Simulation summary

We ran DFT (PBEsol) on CsInO2 [R-3m] and found that its average high-frequency dielectric constant is 4.672, its long-wavelength refractive index n∞ averaged over polarisation directions is 2.162 and its signed birefringence (nε − nω) is -0.092.
We ran r2SCAN+D3(BJ) on rhombohedral RaPH [#160] and found that its average high-frequency dielectric constant is 5.551 and its long-wavelength refractive index n∞ averaged over polarisation directions is 2.356.
When triclinic Zn2ScSbSO5 [#1] is calculated with r2SCAN meta-GGA, the average high-frequency dielectric constant is 4.963 and the long-wavelength refractive index n∞ averaged over polarisation directions is 2.228.
We ran r2SCAN meta-GGA on triclinic TiCu2BaS3Se [#1] (remark: doubtful) and found that its average high-frequency dielectric constant is 7.348 and its long-wavelength refractive index n∞ averaged over polarisation directions is 2.711.
We ran AK13 on monoclinic SnBa2S3 [#15] and found that its average high-frequency dielectric constant is 5.132 and its long-wavelength refractive index n∞ averaged over polarisation directions is 2.265.
When monoclinic ZrHfLa2O7 [#8] (pressurized to 10 GPa) is calculated with r2SCAN+D3(BJ)-ATM, the average high-frequency dielectric constant is 4.836 and the long-wavelength refractive index n∞ averaged over polarisation directions is 2.199.
We ran HLE16 on KNbO3 [P4mm] (-1% uniaxial strain along [001]) and found that its average high-frequency dielectric constant is 5.641, its long-wavelength refractive index n∞ averaged over polarisation directions is 2.375 and its signed birefringence (nε − nω) is -0.322. Experimentally, unstrained KNbO3 (Amm2) has an electronic permittivity of 4.69. Experimentally, unstrained KNbO3 (amorphous) has a refractive index of 2.119 (barrier layer amorphised by He ion implantation, waveguide mode profiling). Experimentally, unstrained KNbO3 (orthorhombic, Amm2) has a size of the birefringence of 0.1789 (single crystal, at 532 nm).
We ran DFT-LDA on tetragonal ZnBa2O2ClBr [#107] and found that its average high-frequency dielectric constant is 4.193, its long-wavelength refractive index n∞ averaged over polarisation directions is 2.048 and its signed birefringence (nε − nω) is -0.040.
When rhombohedral AcNaTe2 [#166] is calculated with r2SCAN meta-GGA, the average high-frequency dielectric constant is 5.809, the long-wavelength refractive index n∞ averaged over polarisation directions is 2.410 and the signed birefringence (nε − nω) is -0.210.
When rhombohedral Cu3K2RbAsP [#160] is calculated with r2SCAN meta-GGA, the average high-frequency dielectric constant is 6.765 and the long-wavelength refractive index n∞ averaged over polarisation directions is 2.601.
We ran DFT (PBEsol) on cubic KRbCsSb [#216] (remark: doubtful) and found that its average high-frequency dielectric constant is 7.659 and its long-wavelength refractive index n∞ averaged over polarisation directions is 2.768.
When orthorhombic Zn4SeTe3 [#25] is calculated with DFT (PBEsol) (remark: doubtful), the average high-frequency dielectric constant is 8.802, the direction-averaged lattice contribution to the thermal conductivity at room temperature is 11.29 W/(m K), the isotropic average of the lattice thermal conductivity tensor at room temperature in the absence of isotopic disorder is 11.65 W/(m K) and the long-wavelength refractive index n∞ averaged over polarisation directions is 2.967.
We ran DFT (PBEsol) on ZnSiPSb [Cc] (+1.5% biaxial strain in the (001) plane) (remark: doubtful) and found that its average high-frequency dielectric constant is 14.48 and its long-wavelength refractive index n∞ averaged over polarisation directions is 3.805.
When monoclinic Bi3SbO2Te4 [#8] (in the unit cell of Bi3SbO2Se4) is calculated with r2SCAN meta-GGA (remark: doubtful), the average high-frequency dielectric constant is 20.75 and the long-wavelength refractive index n∞ averaged over polarisation directions is 4.556.
We ran DFT (PBEsol) on monoclinic In2MgS2Te2 [#5] (remark: doubtful) and found that its average high-frequency dielectric constant is 7.537 and its long-wavelength refractive index n∞ averaged over polarisation directions is 2.745.
When monoclinic In2S2Te [#9] is calculated with r2SCAN meta-GGA, the average high-frequency dielectric constant is 6.090 and the long-wavelength refractive index n∞ averaged over polarisation directions is 2.468.
When cubic AlNaRbCsH6 [#216] is calculated with r2SCAN meta-GGA, the average high-frequency dielectric constant is 3.283, the long-wavelength refractive index n∞ averaged over polarisation directions is 1.812 and the signed birefringence (nε − nω) is 0.000.
We ran r2SCAN meta-GGA on Ge4TeSeS4 [P1] and found that its average high-frequency dielectric constant is 5.110 and its long-wavelength refractive index n∞ averaged over polarisation directions is 2.260.
When Al3GaSi2O10 [Pnn2] is calculated with DFT (PBEsol), the average high-frequency dielectric constant is 2.942 and the long-wavelength refractive index n∞ averaged over polarisation directions is 1.715.
We ran DFT (PBEsol) on tetragonal NbCsRb2Se4 [#121] and found that its average high-frequency dielectric constant is 3.416, its long-wavelength refractive index n∞ averaged over polarisation directions is 1.848 and its signed birefringence (nε − nω) is -0.059.
We ran r2SCAN meta-GGA on tetragonal Na2CsSbS4 [#121] and found that its average high-frequency dielectric constant is 3.564, its long-wavelength refractive index n∞ averaged over polarisation directions is 1.888 and its signed birefringence (nε − nω) is 0.013.
When NaSr2InI5Br [P1] is calculated with DFT (PBEsol), the average high-frequency dielectric constant is 3.840 and the long-wavelength refractive index n∞ averaged over polarisation directions is 1.960.
We ran DFT (PBEsol) on monoclinic ZnSrSb [#12] (remark: doubtful) and found that its average high-frequency dielectric constant is 15.91 and its long-wavelength refractive index n∞ averaged over polarisation directions is 3.989.
We ran DFT (PBEsol) on monoclinic Mg2TeS [#6] and found that its average high-frequency dielectric constant is 5.077 and its long-wavelength refractive index n∞ averaged over polarisation directions is 2.253.
We ran DFT (PBEsol) on hexagonal NbKTe2 [#194] (remark: doubtful) and found that its average high-frequency dielectric constant is 13.04, its direction-averaged lattice contribution to the thermal conductivity at room temperature is 5.299 W/(m K), its κL perpendicular to c at room temperature is 6.389 W/(m K), its c-axis component of the lattice thermal conductivity tensor at room temperature is 3.119 W/(m K), its isotropic average of the lattice thermal conductivity tensor at room temperature in the absence of isotopic disorder is 5.432 W/(m K) and its long-wavelength refractive index n∞ averaged over polarisation directions is 3.612.
When tetragonal PdNaCsH2 [#107] (under biaxial strain of -1.5% in the (001) plane) is calculated with DFT (PBEsol) (remark: doubtful), the average high-frequency dielectric constant is 8.757 and the long-wavelength refractive index n∞ averaged over polarisation directions is 2.959.
We ran r2SCAN meta-GGA on monoclinic ZrHfO4 [#7] and found that its average high-frequency dielectric constant is 4.871 and its long-wavelength refractive index n∞ averaged over polarisation directions is 2.207.
We ran r2SCAN+D3(BJ)-ATM on rhombohedral TiY2CaO6 [#146] and found that its average high-frequency dielectric constant is 4.206, its long-wavelength refractive index n∞ averaged over polarisation directions is 2.051 and its signed birefringence (nε − nω) is -0.063.
When tetragonal ZnPb3Se4 [#121] is calculated with DFT (PBEsol) (remark: doubtful), the average high-frequency dielectric constant is 8.787 and the long-wavelength refractive index n∞ averaged over polarisation directions is 2.964.
We ran SG4 on orthorhombic CdBeSeTe [#25] (remark: doubtful) and found that its average high-frequency dielectric constant is 7.933 and its long-wavelength refractive index n∞ averaged over polarisation directions is 2.817.
We ran DFT (PBEsol) on orthorhombic Ca3SSe2 [#71] and found that its average high-frequency dielectric constant is 5.635 and its long-wavelength refractive index n∞ averaged over polarisation directions is 2.374.
When orthorhombic CdMg3O4 [#47] (+1.5% strain along [100], no Poisson relaxation) is calculated with DFT-LDA, the average high-frequency dielectric constant is 3.904 and the long-wavelength refractive index n∞ averaged over polarisation directions is 1.976.